Computed values

Within LDA, the (100) surface of In3Ga2P5 [I-4m2] (8.0 Å film) is found to have a computed band gap of 1.13 eV.
Within r2SCAN, O substituting for Cl in PbN3Cl [P21/m] (1 in 6) is found to have a lattice constant a of 5.453 Å, a lattice constant b of 4.174 Å, a lattice constant c of 7.686 Å, a mean distance from the doped site to its 16 nearest neighbours of 3.249 Å and a change in volume per atom of 0.691 %.
Within rev-vdW-DF2, a free-standing 2D crystal of C₂N₂H₅Cl [Cmc2₁, No. 36] (1-layer slab) (remark: doubtful) is found to have an electron affinity of 2.53 eV.
Within r2SCAN, Pb3 Se2 Sn1 Te2 [Imm2, No. 44] is found to have a density of 7.517 g/cm³, a mean distance to the nearest neighbour of 3.032 Å, a lattice constant a of 6.335 Å, a lattice constant b of 6.355 Å, a lattice constant c of 12.66 Å and a mean distance from Pb to its 6 nearest neighbours of 3.177 Å.
Hf6Sn2Ge [P-62m] was studied in SevenNet-0 (machine-learned potential), where its bulk modulus equals 113 GPa.
Gallium at the beryllium position in Be1 Cd1 Se2 [I4̄2d, No. 122] (1 out of 8) was studied in r2SCAN, where its lattice constant a equals 5.783 Å, its lattice constant c equals 11.00 Å, its mean distance from the doped site to its 4 nearest neighbours equals 2.529 Å and its change in volume per atom equals 3.308 %.
ordered Cd₀.₂₅Hg₀.₅Zn₀.₂₅S(100) surface [I4̄2m, No. 121] (5.7-Å-thick slab) was studied in SevenNet-0 (machine-learned potential), where its surface energy equals 0.56 J/m2.
Ge2 Ir1 Ti2(100) surface [P4/mnc, No. 128] (9.6-Å-thick slab) was studied in HSE06, where its work function equals 3.97 eV.
Nitrogen at the oxygen position (next to 2 Ti) in Nb1 O9 Sr3 Ti2 [P3̄m1, No. 164] (1 out of 27) was studied in BLYP (remark: doubtful: it includes the strain energy of another functional's geometry), where its substitution energy equals 3.09 eV.
Within r2SCAN, Ba4Mg4AsP3O2 [Amm2] (remark: doubtful) is found to have a hole mass (harmonic mean over directions) of 0.574 m_e.
Within TM, C1 N1 S1 Tl1(010) surface [Pbcm, No. 57] (6.7-Å-thick slab) is found to have a computed smallest direct gap of 2.469 eV.
In2 Ti1 V3 [Amm2, No. 38] was studied in PET-OMat-S (machine-learned potential), where its volume equals 16.9 Å³/atom.
ordered Cd₀.₈Hg₀.₂Se(100) surface [I4̄m2, No. 119] (4.3-Å-thick slab) was studied in PBEsol, where its electron affinity equals 3.98 eV.
A free-standing 2D crystal of Ge1 Sb1 Te3 [R3̄, No. 148] (number of layers: 2) was studied in HSE06+D3, where its computed smallest direct gap equals 1.191 eV.
The (100) surface of Ti2NbCN2 [I4mm] (4.6 Å film) was studied in PBEsol (remark: doubtful), where its density of states within about 0.2 eV of the Fermi level equals 0.462 states/eV per atom.
Within r2SCAN, ordered Sn₀.₅Ge₂Si₀.₅C [I4̄, No. 82] is found to have a volume of 17.5 Å³/atom.
Molybdenum at the magnesium position in C2 Mg1 [P4₂/mnm, No. 136] (1 out of 16) was studied in DD-r2SCANH (remark: doubtful), where its computed widest gap near the Fermi level equals 2.580 eV.
Within r2SCAN, cadmium at the zinc position in Mg2 O3 Zn1 [P4₂/mmc, No. 131] (1 out of 8) is found to have a lattice constant a of 5.586 Å, a lattice constant c of 5.634 Å, a mean distance from the doped site to its 4 nearest neighbours of 2.168 Å and a change in volume per atom of 1.361 %.
Cd5 Hg2 In1 S12 Zn4 [P3m1, No. 156] (dopant pair: middle) was studied in r2SCAN+D3(BJ) (remark: doubtful: it includes the strain energy of another functional's geometry), where its interaction energy of the pair (negative for attraction) equals 0.083 eV.
A neutral fluorine interstitial in c-BN (B-rich case, periodic cell with 54 atoms) was studied in LDA (remark: doubtful: it includes the strain energy of another functional's geometry), where its formation energy equals 8.89 eV.
TaAg8 [I4/mmm] was studied in PET-OMAD-S (machine-learned potential), where its shear modulus (Hill average) equals 31.19 GPa, its Young's modulus (Hill average) equals 86.41 GPa, its elastic constant C11 equals 169.7 GPa, its elastic constant C12 equals 82.27 GPa, its elastic constant C13 equals 121.2 GPa and its elastic constant C33 equals 142.2 GPa.
Sc25Cd2N27 [R-3m] (far pair) was studied in PET-OMat-S (machine-learned potential), where its interaction energy of the pair (negative for attraction) equals 0.230 eV.
Within PBEsol, a neutral oxygen vacancy (site 4 of 4) in K2 Nb1 O6 Ti1 [P4mm, No. 99] (30-site supercell) is found to have a density of states within about 0.4 eV of the Fermi level of 0.317 states/eV per atom, a net spin moment of the cell of 0.000 μB and a largest spin moment on one atom of 0.000 μB.
Silver at the ruthenium position in Ba1 In3 Ru1 [R3̄m, No. 166] (1 out of 7) was studied in HISS, where its density of states within about 0.4 eV of the Fermi level equals 0.372 states/eV per atom.
A free-standing 2D crystal of H2 Hf1 Se1 [R3̄m, No. 166] (number of layers: 2) was studied in HSE12s+SOC, where its electron affinity equals 4.59 eV.
Fe1 Ga2 Ir4 Zn1 [P4/mmm, No. 123] was studied in r2SCAN, where its density of states within about 0.4 eV of the Fermi level equals 0.202 states/eV per atom, its spin polarisation near the Fermi level equals 13.19 % and its largest spin moment on one atom equals 3.441 μB.
Within r2SCAN+rVV10, Cl6 Hg1 K2 Mn1(110) surface [P1̄, No. 2] (14.4-Å-thick slab) (remark: not the ground state; doubtful: it includes the strain energy of another functional's geometry) is found to have a surface energy of 0.25 J/m2.
Within HSE06, sulfur at the tellurium position in a sheet of Se4 Te2 Zr3 (x_S = 25%) is found to have a computed widest gap near the Fermi level of 0.665 eV and a computed gap between filled and empty levels of 0.665 eV.
Pt1 V8 [I4/mmm, No. 139] was studied in GAM, where its density of states within about 0.2 eV of the Fermi level equals 1.101 states/eV per atom.
Within HLE17, Ag3 P1 Se4(100) surface [Pmn2₁, No. 31] (11.8-Å-thick slab) is found to have an ionization potential of 6.65 eV.
Within HSE06, a (110) film of LaCN2F (about 13 Å thick (on the ordered crystal's own axes), with H for the outermost F) is found to have an ionization potential of 5.94 eV.
Within rVV10, a free-standing 2D crystal of ordered HfS₁.₆Se₀.₄ [C2/m, No. 12] (number of layers: 2) is found to have an electron affinity of 5.21 eV.